Calculated properties

Pt2NiAg (space group R-3m), (11-20) surface, 5.5 Å film by PBEsol+DMFT -> maximum dynamically screened moment of a d shell in the paramagnetic state 0.911 μ_B, largest instantaneous d-electron local moment 1.069 μ_B
WMoS3Se, nanosheet by HISS -> theoretical widest band gap in the vicinity of the Fermi level 2.236 eV, theoretical gap between the highest occupied and lowest unoccupied levels 2.236 eV
Cs2RbAsF6 (space group Fm-3m), (110) surface, 6.6 Å film by r²SCAN+rVV10 -> surface energy 0.22 J/m²
Sc7NiCl12 (space group R-3) by SOGGA11 -> maximum site-projected spin moment 0.486 μ_B
SnTaVS6 (space group Cm), nanosheet, thickness 1 layer by rev-vdW-DF2 -> DOS within ~0.2 eV of EF 0.410 states/eV per atom, spin polarization around the Fermi energy 33.37 %, maximum site-projected spin moment 1.002 μ_B
BaMnAs2O8(110) surface (space group C2/m), thickness t = 8.9 Å by r²SCAN (remark: not the ground state) -> total magnetic moment per atom 0.25 μB/atom
Au5Ag2(001) surface (space group C2/c), thickness t = 11.2 Å by EAM (force field) -> surface energy 1.17 J/m²
CuGaSi2O6 (space group R3), neutral Cu-on-Ga antisite (Cu_Ga), calculated in a cell of 40 atoms by MS1 -> theoretical widest band gap in the vicinity of the Fermi level 1.328 eV, theoretical gap between the highest occupied and lowest unoccupied levels 0.000 eV
Ca2Zn2In (space group P4/mbm), substitutional Mg impurity at the In site (Mg_In), on 1 of 6 sublattice sites by LDA (remark: doubtful: it includes the strain energy of another functional's geometry) -> ΔE_sub 0.59 eV
HfPd9Zn2 (space group P4/mmm), substitutional Cu impurity at the Pd site (Cu_Pd) (site 3 of 4), on 1 of 18 sublattice sites by GGA-PBEsol -> DOS within ~0.4 eV of EF 0.729 states/eV per atom
Mg2ZnO3 (space group I4/mmm), substitutional P impurity at the O site (P_O) (next to 2 Mg and 4 Zn), on 1 of 15 sublattice sites by PBEsol0 -> theoretical widest band gap in the vicinity of the Fermi level 3.188 eV, theoretical gap between the highest occupied and lowest unoccupied levels 0.000 eV
Mg3Sc2SiO8 (space group Cm) by rigid-ion Morse (force field) -> volume per atom 11.1 A^3/atom